At the DFT-HSE06 level, strontium peroxide [Cmcm] shows a computed lowest direct bandgap of 4.800 eV. According to DFT-PBEsol, HfSeH₂ [R3m] (remark: doubtful) has a static ε_r of 37.3. According to DFT-r2SCAN, wurtzite aluminum nitride [P6₃mc] (-2.4% biaxial (112̄0) strain at constant perpendicular cell length) has an energy difference ΔE with respect to the unstrained lattice of 20.15 meV atom⁻¹ and a mean in-plane stress σ_∥ (positive = tensile) of -13.07 GPa. At the DFT-PBEsol level, CdIn4P4Se [R3m] shows a minimum optical phonon frequency ω_min at the Γ point (imaginary modes negative) of 31.61 cm-1. At the MACE-MPA-0 (machine-learned potential) level, SrPtTeO6 [P312] shows a formation energy per atom of -1.61 eV atom⁻¹. According to r²SCAN+SOC, Ti2HfSn [Cmcm] has a formation energy per atom of -0.34 eV atom⁻¹. At the PET-MAD-S 1.6 (machine-learned potential) level, Ag₂MgGeTe₄ [I4̄] (remark: without LO-TO splitting) shows a maximum zone-center phonon frequency (no LO-TO splitting) of 255 cm-1. According to DFT-PBEsol, Ta₂Nb₂AsN₃ [Pmm2] has a computed energy band gap of 0.00 eV. At the r²SCAN+D3(BJ) level, BaBi₂O₄ [C2/m] (+2.4% biaxial (100) strain at constant perpendicular cell length) shows a ⟨d_NN⟩ of 2.144 Å, a smallest first-neighbour distance of barium of 2.660 Å and a maximum distance from Ba to its first-shell neighbors of 3.002 Å. According to MS2, Ga2PBi [I-42d] (remark: doubtful: it includes the strain energy of another functional's geometry) has a formation energy per atom of -0.13 eV atom⁻¹. According to PET-OMat-S (machine-learned potential), Na₂Al₂P₂S [C2/m] has a V/N of 21.9 Å³/atom. According to PET-OMAD-S (machine-learned potential), In₃SbSeS [Cmcm] has a B_0 of 55 GPa.